compound & symmetry & system & theory & remark & E_f [eV] \\
\hline
HfPt3S2Se6 & Cm & neutral missing Se atom (site 4 of 6), supercell size: 24 atoms, reference: pure elements & r2SCAN+D3(BJ) & - & 2.22 \\
Si7C4Ge3 & R3 & neutral missing Si atom (next to 1 C), supercell size: 42 atoms, reference: pure elements & AM05 & doubtful: it includes the strain energy of another functional's geometry & 1.97 \\